r2SCANh gives Y4Hf2ZrO12 in P1 (remark: doubtful: it includes the strain energy of another functional's geometry) a mixing energy relative to Y₄Zr₃O₁₂ and Y₄Hf₃O₁₂ in the P1̄ structure of -1.572 meV atom⁻¹.